compound  functional  remark  result
an interstitial O2 molecule in amorphous Ga-Zn oxide (Ga:Zn = 5:1)  HSE06 (relaxed in HSE06)  a learned potential made the glass; not checked against measurements; it may sooner change its charge at most sites; a lower hop is often missed; one hop doesn't show how mobile it is  O2 migration barrier standard deviation (lowest single hop per site, over sites next to voids, defect charge 0) 0.94 eV
molecular N2 at an interstitial site in a-In-Ga-O (In:Ga atomic ratio 1:1)  hybrid DFT (HSE06)  a learned potential made the glass; not checked against measurements; a lower hop is often missed; one hop doesn't show how mobile it is  N2 migration barrier standard deviation (lowest single hop per site, over sites next to voids, defect charge 0) 1.03 eV
molecular O2 at an interstitial site in a-In-Ga-O (In:Ga atomic ratio 1:2)  HSE06 (relaxed in HSE06)  a learned potential made the glass; not checked against measurements; it may sooner change its charge at most sites; a lower hop is often missed; one hop doesn't show how mobile it is; the sites that gave a value needn't be typical  O2 migration barrier standard deviation (lowest single hop per site, over sites next to voids, defect charge 0) 0.89 eV